Cs2KLi3Se3O12 (Imm2) was studied in PBEsol+D3(BJ) (remark: doubtful: it includes the strain energy of another functional's geometry), where its formation energy referenced to the F-43m phases of CsLiSeO4 and KLiSeO4 equals -0.602 meV atom⁻¹.